Computed values

Crystal  Symmetry  System  Functional  Remark  Heat of formation [eV atom⁻¹]
In2Al2As3Sb  Amm2  -  GGA-PBEsol  -  -0.23
tetragonal In2SiZr3  P4/mmm, no. 123  -  PET-OMat-S (machine-learned potential)  -  -0.40
tetragonal Al2Mg6Sr  P4/mmm, no. 123  -  OFR2  -  -0.08
Nb4As3P  C2  -  r2SCAN meta-GGA  -  -0.87
orthorhombic Si6TaW2  Fmmm, no. 69  -  r2SCAN meta-GGA  -  -0.33
tetragonal CaHfN2  P4/nmm, no. 129  -  GGA-PBEsol  -  -1.48
hexagonal Co3Ge2Sn  P6/mmm, no. 191  -  HSE06 hybrid DFT  doubtful: it includes the strain energy of another functional's geometry  0.03
rhombohedral BrHIY  R3m, no. 160  -  RPA@r²SCAN  doubtful: it includes the strain energy of another functional's geometry  -1.66
monoclinic ClCsO2  C2/c, no. 15  -  GAM  doubtful: it includes the strain energy of another functional's geometry  -0.60
Ge2STeSe2  Cm  -  rVV10  -  -0.14
tetragonal P4Pd2Sr  I4/mmm, no. 139  -  GGA-PBEsol  -  -0.68
tetragonal BeGe2MgP4  I-4, no. 82  -  HSE06 hybrid DFT  doubtful: it includes the strain energy of another functional's geometry  -0.31
tetragonal ordered BeS0.8Te0.2  I-4m2, no. 119  -  r2SCAN meta-GGA  -  -1.02
orthorhombic AgSbSe3  Cmcm, no. 63  -  r2SCAN meta-GGA  -  -0.07
tetragonal HfIrRuY  I4/mmm, no. 139  -  r²SCAN+SOC  -  -0.82
CaSnS2  P4/nmm  started as Pmn21  r2SCAN meta-GGA  -  -1.41
trigonal HgPb3Se2Te2  P3m1, no. 156  -  HSE06 hybrid DFT  -  -0.34
rhombohedral AsCsNa2  R-3m, no. 166  -  HSE06 hybrid DFT  -  -0.41
monoclinic Ca2Se5W  C2, no. 5  -  r2SCAN meta-GGA  -  -1.12
rhombohedral AgCaClSe  R-3m, no. 166  -  r²SCAN+rVV10  -  -1.65
trigonal Al2Ca2Se5  P-3m1, no. 164  -  r²SCAN+rVV10  doubtful: it includes the strain energy of another functional's geometry  -1.52
rhombohedral ScAlO3 (scandium orthoaluminate)  R-3, no. 148  -  r2SCAN meta-GGA  -  -3.56
cubic InPdTi6  Pm-3, no. 200  -  SCAN+rVV10  -  -0.34
tetragonal LiMgRbSe2  I-4m2, no. 119  -  GGA-PBEsol  -  -1.28